DFT results

an O vacancy with 2 N in place of 2 O beside it near the interface of amorphous Al2O3 on amorphous InGa3Zn2O8 (0.3 Å into the amorphous InGa3Zn2O8 from interface 1) was studied in TASK (remark: one site in one model; includes a wider rearrangement of the stack; the same calculation in HSE06 missed its lab check), where its defect level (+3/0) above E_V of a-InGa3Zn2O8 equals 1.11 eV. V_O + N near the interface of a-HfO2 on a-InGa3Zn2O8 (1.0 Å into the a-HfO2 from interface 1) was studied in TASK (remark: one site in one model; a metastable level in HSE06; the same calculation in HSE06 missed its lab check), where its defect level (0/-1) above E_V of a-InGa3Zn2O8 equals 1.19 eV.